With DFT (r2SCAN), we obtain for Mg5CuZn intermetallic [P4/mmm] an average partial charge on magnesium by Bader partitioning of 1.36 e, an average partial charge on copper by Bader partitioning of -4.00 e and an average partial charge on zinc by Bader partitioning of -2.81 e. Calculations on BaSrCuAl [R3m] with r2SCAN+rVV10 yield an average partial charge on barium by Bader partitioning of 0.79 e, an average partial charge on strontium by Bader partitioning of 0.93 e, an average partial charge on copper by Bader partitioning of -1.50 e and an average partial charge on aluminum by Bader partitioning of -0.22 e. Calculations on molybdenum phosphide (Mo3P) [I-42m] with DFT (r2SCAN) yield an average partial charge on molybdenum by Bader partitioning of 0.41 e and an average partial charge on phosphorus by Bader partitioning of -1.22 e. Calculations on Ba2MoO5 [Pna21] with DFT (r2SCAN) yield an average partial charge on barium by Bader partitioning of 1.61 e, an average partial charge on molybdenum by Bader partitioning of 2.78 e and an average partial charge on oxygen by Bader partitioning of -1.20 e. Calculations on Mg4Pt2AlSi [P-6m2] with DFT (r2SCAN) yield an average partial charge on magnesium by Bader partitioning of 1.56 e, an average partial charge on platinum by Bader partitioning of -3.87 e, an average partial charge on aluminum by Bader partitioning of 1.59 e and an average partial charge on silicon by Bader partitioning of -0.07 e. With r2SCAN+U, we obtain for strontium iron rhodium oxide (Sr3Fe2RhO9) [P4/mmm] an average partial charge on strontium by Bader partitioning of 1.64 e, an average partial charge on iron by Bader partitioning of 1.96 e, an average partial charge on rhodium by Bader partitioning of 1.76 e and an average partial charge on oxygen by Bader partitioning of -1.18 e. Calculations on Sr2Ni3Sn5 intermetallic [Ibam] with DFT (r2SCAN) yield an average partial charge on strontium by Bader partitioning of 1.35 e, an average partial charge on nickel by Bader partitioning of -0.55 e and an average partial charge on tin by Bader partitioning of -0.21 e. With DFT (r2SCAN), we obtain for Mn2Pd3Au3 intermetallic [Immm] an average partial charge on manganese by Bader partitioning of 1.01 e, an average partial charge on palladium by Bader partitioning of -0.25 e and an average partial charge on gold by Bader partitioning of -0.42 e.